| formula | case | method | remark | result |
|---|---|---|---|---|
| F on O's site in a stack of monoclinic HfO2(010) between TiN(001) electrodes with 7.5 more O per nm² | 10.0 Å from the electrode's outer plane at interface 1, in the monoclinic HfO2, at a site bonded to 3 Hf, 9.4×10¹³ per cm² | r2SCAN | one site in one model | defect charge state in electronic equilibrium with the electrode 1 e; electrons donated by the defect to the electrode (Bader) 0.34; Bader charge of the F atom -0.81 e; shortest interatomic distance from the F atom to a bonded neighbor, Hf 2.16 angstrom |
| vacant O site in a stack of (010)-oriented monoclinic ZrO2 between TiN(001) contacts with 5.5×10¹⁴ more O atoms per cm² | N = 9.2×10¹³ cm⁻², m-ZrO2 site coordinated to 3 Zr, 9.4 Å from the electrode's outermost plane at interface 2 | r2SCAN | one site in one model; another charge is nearly as low | defect charge state in electronic equilibrium with the electrode 2 e; electrons donated by the defect to the electrode (Bader) 0.73; closest Zr-Zr approach across the vacancy 3.66 angstrom |